First-principles data

formula & space group & system & method & remark & result \\
\hline
Hf(NMe2)4 adsorbed on TiN(111), with a full layer of O in the places of the next N, and H on one O in three & - & coverage 0.62 per nm², intact & r²SCAN+rVV10 & an idealized termination; at best metastable, as a reacted form is lower in r2SCAN+rVV10 & d_min(H_ads···Ti_surf), nonbonded 3.23 Å; largest Hf-N bond length change upon adsorption 0.017 Å; largest C-H bond length change upon adsorption 0.010 Å \\
ZnInGaO4 (indium gallium zinc oxide) & R3m & substitutional Hf on the Zn site (HfZn), modeled as ordered, q = +2 defects at 1E20/cm³, no phonon scattering by electrons or holes & r²SCAN + T-matrix and Boltzmann transport & this method missed its lab check on dopants that give free carriers; the defect's scattering is probably a little low; the real, disordered material conducts heat much less well & mean phonon-defect scattering rate at 0.5 THz (force-constant perturbation only) 0.010 ns⁻¹; mean phonon-defect scattering rate at 1 THz (force-constant perturbation only) 0.15 ns⁻¹; mean phonon-defect scattering rate at 1.5 THz (force-constant perturbation only) 0.92 ns⁻¹; mean phonon-defect scattering rate at 2 THz (force-constant perturbation only) 5.9 ns⁻¹; mean phonon-defect scattering rate at 3 THz (force-constant perturbation only) 36 ns⁻¹; mean phonon-defect scattering rate at 4 THz (force-constant perturbation only) 31 ns⁻¹ \\
anatase TiO2 & I41/amd & interstitial Ta, with the pure elements as reservoirs & HSE06 hybrid DFT & a lower state may be missing; a hybrid suits this metal reservoir poorly; not checked against measurements & defect formation energy ΔHD,q (q = +4, EF = EV) -13.44 eV; defect formation energy ΔHD,q (q = +3, EF = EV) -9.80 eV \\
one Ni atom on a free-standing octahedral (1T) TiS2 monolayer missing one S atom from the upper face and a nearest S atom from the lower face & - & - & HSE06+rVV10 on r²SCAN+rVV10 geometries & the same calculation in r2SCAN+rVV10 missed its lab check; includes a lasting relaxation of the sheet; the empty opening is metastable & binding energy at the global-minimum site with respect to the free atom, positive if bound 3.98 eV; transition-state energy relative to the isolated atom, for passage through the sheet -2.53 eV; relative energy of the deepest site (zero: adatom on pristine sheet) -0.45 eV; energy relative to an adatom on the pristine sheet at the transition state for passing through 1.00 eV \\